Calculated properties

formula  symmetry  system  expt.  functional  result
Rh6Ca2SrP6  Immm  -  -  r2SCAN meta-GGA  cell volume per atom 16.9 Å³/atom
hexagonal InSc3  -  (20-21) slab  -  r2SCAN meta-GGA  WF 3.60 eV
Hf2YN3  P-3m1  -  -  r2SCAN meta-GGA  cell volume per atom 12.4 Å³/atom
MoHfSi  Pnma  (001) slab  -  r2SCAN meta-GGA  γ_surf 2.59 J/m^2
BaCd  Pm-3m  -  -  r2SCAN meta-GGA  compression modulus 22 GPa
Ca2Sr2P2O  I4/mmm  -  -  r²SCAN+rVV10  cell volume per atom 23.2 Å³/atom
IrNaS2  R-3m  (0001) slab  -  r2SCAN meta-GGA  E_vac − E_VBM 1.92 eV
L10 NiPt  P4/mmm  -  Pt0.5Ni0.5 (alloy, disordered fcc, Fm-3m): band gap 0 eV (a metal, no gap)  OFR2  computed bandgap energy 0.00 eV
BiPtMg  F-43m  -  -  r2SCAN meta-GGA  cell volume per atom 22.5 Å³/atom
Ni2ScSi2  I4/mmm  temperature: 1600  -  PET-MAD corrected by r²SCAN  difference between the highest and lowest linear thermal expansion coefficients along the crystallographic axes over 300–1600 K, from molecular dynamics with a DFT-corrected machine-learning potential 24.6 ppm/°C
HgFe2O4  Fd-3m  -  -  HSE06 hybrid DFT  Young's modulus E from the HSE06 hybrid functional 135 GPa; shear modulus G 49.4 GPa; Heyd–Scuseria–Ernzerhof (HSE06) bulk modulus B 169 GPa
Hf2YN  Cmmm  -  -  r2SCAN meta-GGA  shear modulus G 67 GPa; Young's modulus 168 GPa
Mg5Se4S  Immm  -  -  HSE06 hybrid DFT  computed minimum direct energy gap 2.69 eV
GaPt5Mn2  Pbam  -  -  r2SCAN meta-GGA  shear modulus G 74 GPa; Young's modulus 198 GPa
parawollastonite (CaSiO3)  P21/c  -  -  diffusion Monte Carlo on cohesion (with LDA's fixed nodes)  DMC cohesive energy 6.27 eV/atom
Ga2Sr2O5  Ima2  -  -  r2SCAN meta-GGA  shear modulus G 58 GPa; Young's modulus 151 GPa
La3Ni2In3  P-62m  double counting: fixed, bands: r2scan, kelvin: 600  -  r²SCAN+DMFT at 600 K with a fixed double counting  share of the density of states projected onto magnetic ions at the poorer gap edge in dynamical mean-field theory (0 if there is no gap or a wide band sets it) 0.00 %
GaCuSiSe4  I-4  -  -  AFQMC on cohesion (with the RPA's size correction)  atomisation energy per atom calculated with AFQMC 3.689 eV/atom; correlation fraction of the cohesive energy (E_coh^corr/E_coh) 47 %
BiAu2  Fd-3m  (211) slab  -  r²SCAN+D4  WF 4.52 eV
FeHoB4  Pbam  -  -  r2SCAN meta-GGA  formation energy per atom -0.61 eV/atom
NbTi4Te8  Cm  double counting: fixed, bands: pbesol, kelvin: 600  -  PBEsol+DMFT at 600 K with a fixed double counting, paramagnetic  DMFT-calculated electronic gap of the paramagnet 0.0 eV; DMFT mass enhancement 1.34; DMFT electronic specific heat coefficient per formula unit 26.1 mJ/(mol K²); largest screened local moment along one axis from paramagnetic DMFT 0.38 μ_B; largest equal-time local moment along one axis in DMFT 1.80 μ_B
BiAgSBr2  Cmcm  -  -  r²SCAN+rVV10  volumetric mass density 6.54 g/cm3; ΔE vs. competing phases -3 meV per atom; cohesive energy E_c 2.92 eV/atom
Zr4MoC5  R-3m  -  -  r2SCAN meta-GGA  formation energy per atom -0.78 eV/atom
BiGa8As7  F-43m  -  -  HSE06 with spin-orbit coupling  E_g(HSE06) − E_g(HSE06+SOC) 0.32 eV